formula	space group	case	method	remark	electron effective mass m* [mₑ]	observed
GaSe	-	sheet	DFT (LDA)	-	0.14	-
ZrHfN2Br2	-	sheet, uniaxial ΔL/L_0 = +6% along the in-plane direction orthogonal to a shortest lattice vector	DFT (PBE)	-	0.61	-
alpha-tungsten trioxide	P4/nmm, #129	+0.75% strain applied along the [001] axis	DFT (PBEsol)	doubtful	0.24	unstrained WO3 (P21/c): electron mass 0.9 m_e (298 K, approximate value)
NaSbTe2	R-3m	+2.4% uniaxial strain along [0001]	DFT (PBEsol)	-	0.13	-
GaYInScN4	P2/m, #10	-	DFT (PBEsol)	doubtful: the gap is so narrow that the bands may be inverted	0.07	-
HfZrO4	P-4m2	+3% uniaxial strain along [001], other dimensions held	DFT (r2SCAN)	-	1.01	-
Zn2SSe	P3m1, #156	+0.5% strain applied along the [0001] axis	DFT (PBEsol)	-	0.13	-
Zn2MgO3	P3m1, #156	-	GLLB-SC	-	0.32	-
gamma-magnesium orthogermanate	-	-	DFT (PBEsol)	-	0.33	-
cubic AgRb2SbCl6	-	under biaxial strain of +2.4% in the (111) plane, other dimensions fixed	DFT (LDA)	doubtful	0.35	-
BAlN2	P-4m2	-1.5% biaxial strain in the (001) plane	DFT (LDA)	doubtful	0.49	-
SnSi2O6	C222, #21	-	BLYP	-	0.74	-
marcasite-type iron diselenide	Pnnm, #58	-	DFT (PBEsol)	-	1.26	-
SnTiBa2O6	P4/mmm, #123	(110) plane strained biaxially by -3%	DFT (PBE)	doubtful	0.69	-
tin dioxide	P42/nmc, #137	-	DFT (PBE)	-	0.14	SnO2 (P42/mnm): electron mass 0.3 m_e (density-of-states)
AlGaBN3	P3m1, #156	-	DFT (PBE)	-	0.41	-